DFT results

At the harmonic transition-state theory on r²SCAN+rVV10//rev-vdW-DF2 level, the surface dissociation step AlH3F* + * → AlH3* + F* on Al/Rh-terminated RhAl(110) (remark: the same calculation in rev-vdW-DF2 missed its lab check on barriers) shows a log10 of the forward rate constant in s⁻¹ at 200 °C of 0.3, a log10 of the forward rate constant in s⁻¹ at 300 °C of 2.5, a log10 of the forward rate constant in s⁻¹ at 400 °C of 4.2 and a log10 kb (s⁻¹ per site, unit coverages) at 300 °C of 10.0.
According to PBEsol, Ba-substituted m-phase ZrO2 (P21/c) with a Ba cation fraction of 3.12% and a compensating O-vacancy fraction of 1.56% (epitaxially strained to the (001) plane of the polar phase at +3% biaxial strain, in its own lowest-energy orientation, single Zr31BaO63 SQS) (remark: not checked against measurements) has an orientationally averaged static dielectric constant, clamped cell of 21.5, a static permittivity normal to the film at fixed strain, with its long axis in the film's plane and its twofold axis in the film's plane of 23.3, a one third of the trace of the optical dielectric tensor of 5.25, a minimum principal static dielectric constant (clamped, constant strain) of 18.4, a second-largest principal static permittivity at constant strain of 22.6 and a maximum principal static dielectric constant, strain-clamped of 23.4.
At the r2SCAN level, Heusler Pd2ScAl (Fm-3m) (r2SCAN structure) (remark: the lattice has imaginary phonons at 295 K in one or more functionals) shows a ρλ at constant λ of 9.61 ×10⁻¹⁶ Ω m².
At the HSE06 (partly with r²SCAN force constants) + T-matrix and Boltzmann transport level, Au(Si) in 4H-silicon carbide (polytype 4H, Si h-site, defect charge -1, spin 2S = 2, no carrier-phonon scattering, N_def = 1×10²⁰ cm⁻³, orientational average) (remark: the same calculation in r2SCAN missed its lab check on dopants that give free carriers; leaves out scattering by the defect's spin or reorientation; from a small supercell, whose images affect the defect strongly; the force constants are rough) shows a κ_lat at 300 K with the defects modeled as pure mass disorder of 142 W/(m K).